| Compound | Symmetry | Functional | Lowering of the HSE06 energy gap when all spins are set parallel [eV] | E$_g$ (HSE06, FM) [eV] |
|---|---|---|---|---|
| ferrous fluoride (FeF$_2$) | Fddd | HSE06 | 0.25 | 3.26 |
| Li$_2$MnI$_4$ | I-42m | HSE06 | 0.23 | 4.28 |
| InVBr$_3$ | R-3c | HSE06 | 0.47 | 2.96 |
| KVBr$_3$ | R-3c | HSE06 | 0.49 | 3.38 |
| Cs$_2$MnCl$_6$ | Fm-3m | HSE06 | 0.14 | 2.09 |
| NaCrF$_4$ | P2$_1$/c | HSE06 | 0.53 | 4.54 |
| perovskite lutetium chromite | - | HSE06 | 0.31 | 4.15 |
| K$_2$LiCrF$_6$ | P4/mmm | HSE06 | 0.70 | 4.38 |
| Ni2InSbO6 | R3 | HSE06 | 0.38 | 2.57 |
| FeZrF6 | P-1 | HSE06 | 0.20 | 3.73 |
| Li$_2$MnBr$_4$ | Cmmm | HSE06 | 0.46 | 4.35 |
| Rb$_2$FeAuF$_6$ | I4/m | HSE06 | 0.14 | 3.03 |
| BaFeF$_4$ | Cmc2$_1$ | HSE06 | 0.19 | 3.81 |
| FeScAs2O8 | P2/m | HSE06 | 0.75 | 2.02 |
| MgNi$_2$(BO$_3$)$_2$ | Pnn2 | HSE06 | 0.47 | 4.79 |
| Tl$_2$ZnCrF$_6$ | P4/mmm | HSE06 | 0.36 | 2.96 |
| KCrO2 | R3m | HSE06 | 0.62 | 4.34 |
| manganese tellurite (MnTeO$_3$) | R3c | HSE06 | 0.15 | 2.49 |
| CsMnF$_5$ | Immm | HSE06 | 0.85 | 3.05 |
| CaMn$_2$F$_6$ | P-3m1 | HSE06 | 0.57 | 5.23 |
| potassium chromium(III) sulfate (KCr(SO$_4$)$_2$) | P-3 | HSE06 | 0.04 | 5.03 |